Calculated properties

S at a subsurface interstitial site of Si-terminated tetragonal MoSi$_{2}$(112), 1.2 S atoms/nm², most stable site 2.15 to 4.3 Å deep / rev-vdW-DF2 (remark: metastable, as a structure with a displaced host atom lies over 1 eV lower) / lowest of the three vibrational frequencies of S (host atoms fixed): 277 cm-1 / S local vibrational mode (LVM) frequency, middle of three, host frozen: 375 cm-1 / S vib. freq. (fixed host, max. of 3 modes): 499 cm-1